Simulation summary

BeTe (F-43m); r²SCAN; volume: 22.6 Å³ per atom
triclinic Li₃Mn₃Ti₂O₁₀ (P1̄); r2SCAN+U; volume: 10.3 Å³ per atom
monoclinic Sm₂Tc₃Si₄ (P2₁/c); r²SCAN; volume: 16.6 Å³ per atom
cubic Fe₂MoAl (Fm3̄m); r²SCAN; volume: 12.9 Å³ per atom